DFT results

Pb2HfZrO6 (space group P4mm, no. 99), -1% isotropic strain within the (100) plane | GGA-PBEsol (remark: doubtful) | harmonic mean of the directional hole effective masses 0.545 m0
CsLi2Cl3 (space group Cmcm, no. 63) | GGA-PBEsol (remark: doubtful) | harmonic mean of the directional hole effective masses 4.739 m0